DFT results

Task: estimate the MACE-MPA-0 (machine-learned potential) result for tetragonal GaCu2AgTe4 (space group I-42m, No. 121).
Answer: volume 28.7 Å³/atom

Task: estimate the MACE-MPA-0 (machine-learned potential) result for In2AlPAs2 (space group Pm) (-1% uniaxial strain along [001]).
Answer: volume 26.2 Å³/atom